DFT results

bare Al(110) slab, recoil ejection of Al from the surface, Al kicked along the outward surface normal, bonded by 11 Al-Al bonds, 1.28 Å beneath the topmost atom, 0.90 nm² supercell, T = 0 K
functional: r²SCAN molecular dynamics
remark: not checked against measurements
outward E_kin of Al after escape (estimate for 5.462 eV recoil): 0.23 eV
outward E_kin of Al after escape (estimate for 6.345 eV recoil): 1.28 eV